We ran r2SCAN on Ca2La4CoNi3 in Cm ((001) plane strained biaxially by +1%) (remark: without LO-TO splitting) and found that its highest-frequency Γ mode without LO–TO splitting is 165 cm-1. When Sn2S2SeTe in P3m1 (lattice fixed to that of Zr2S2SeTe) is calculated with r2SCAN+rVV10, the density of states within about 0.2 eV of the Fermi energy is 0.193 states/eV per atom. We ran r2SCAN on Pb2GeSn in P3m1 (-1.6% biaxial strain in the (0001) plane) and found that its volume is 34.4 Å^3/atom. When Sc2CdGa3 in P3m1 is calculated with PET-OMat-S (machine-learned potential) (remark: without LO-TO splitting), the highest-frequency Γ mode without LO–TO splitting is 230 cm-1. We ran PET-MAD-S 1.6 (machine-learned potential) on Al3P2Bi in P-4m2 and found that its formation energy is -0.41 eV atom⁻¹. We ran HSE06 on TiNbTa4C6 in C2/m and found that its longitudinal sound speed in the polycrystalline material is 7.385 km s⁻¹, its transverse elastic wave velocity in the polycrystal is 4.452 km s⁻¹ and its θ_D from the mean sound velocity is 662.0 K. We ran PET-MAD-S 1.6 (machine-learned potential) on KTlZn2F6 in Fm-3m and found that its bulk elastic modulus is 81 GPa. We ran PET-OMat-S+D3(BJ) (machine-learned potential) on As2S3 (arsenic(III) sulfide) in Pnma (remark: without LO-TO splitting) and found that its highest-frequency Γ mode without LO–TO splitting is 387 cm-1. When Sc3InO in Pmmm is calculated with MS2, the formation energy is -1.50 eV atom⁻¹. When BaB2GeO6 in R-3 (+1.5% uniaxial strain along [0001], other dimensions held) is calculated with r2SCAN+D3(BJ), the ε_s is 9.8. We ran PBEsol on Hg6Se2Te3S in C2 and found that its softest optical mode frequency at q = 0 (negative if unstable) is -50.05 cm-1. We ran PBEsol on MgAg2SiTe4 in I-42m and found that its elastic stiffness constant C13 is 40.13 GPa, its elastic stiffness constant C33 is 55.85 GPa, its elastic stiffness constant C44 is 19.29 GPa, its Hill-averaged Poisson ratio is 0.364, its longitudinal sound speed in the polycrystalline material is 3.494 km s⁻¹ and its transverse elastic wave velocity in the polycrystal is 1.617 km s⁻¹.